Q: What does r2SCAN+rVV10 give for CrOCl (Pmmn)?
A: The largest spin moment on one atom is 2.910 μB.

Q: What does DFT-PBEsol give for the (100) VMoTaO6 surface (P-42_1m) (7.1 Å thick film) (remark: doubtful: differences from other cells or methods may come from unequal k-meshes, smearings or other settings)?
A: The largest spin moment on one atom is 0.479 μB.

Task: estimate the DFT-HSE06 result for tellurium at the chlorine position in La2CN3Cl (Cmmm) (site fraction 1/4).
Answer: largest spin moment on one atom 0.178 μB

Task: estimate the DFT-r2SCAN result for neutral interstitial nitrogen in Ta2VPd9 (P4/mmm) (cell size N_atoms = 24) (remark: not the ground state; doubtful).
Answer: largest spin moment on one atom 1.522 μB

Task: estimate the LDA+U result for SrNi2F6 (C2/m).
Answer: largest spin moment on one atom 1.736 μB

Q: What does N12 give for Cs2KMoF6 (Fm-3m)?
A: The largest spin moment on one atom is 2.496 μB.

Task: estimate the WC result for Ca2CrPO7 (Cm).
Answer: largest spin moment on one atom 0.873 μB

Task: estimate the r2SCAN+rVV10 result for the (100) surface of FeSeO4 (Pmn21) (11.9 Å film) (remark: not the ground state).
Answer: largest spin moment on one atom 3.524 μB